Computed values

| Formula | Case | Method | Remark | Result |
|---|---|---|---|---|
| a-Al2O3 with OH (reconstructed), OH → Cl at 5.4 nm⁻² | recoil ejection of AlCl from the surface, kick along the outward normal to the group fragment of 1 Al and 1 Cl as a whole with ligands that it shared with its neighbours, which has 3 Al-O and 1 Cl-Al bonds to the surface and whose Al lies 3.80 Å below the highest atom, 1.11 nm² cell at 0 K, one trajectory after a recoil of 28.84 eV | r2SCAN molecular dynamics | a learned potential made the glass | largest displacement in the slab (as the fragment of 1 Al and 1 Cl comes clear) 3.87 Å |
| initially bare W(110), then modified (added Cl: 7.1 per nm²) | recoil ejection of WCl2 from the surface, kick along the outward normal to the group WCl2 as a whole with ligands that it shared with its neighbours, which has 10 W-W and 4 Cl-W bonds to the surface and whose W lies 1.93 Å below the highest atom, 0.85 nm² cell at 0 K, one trajectory after a recoil of 11.87 eV | r2SCAN molecular dynamics | - | displacement of the most displaced slab atom as the departing WCl2 clears the surface 0.20 Å |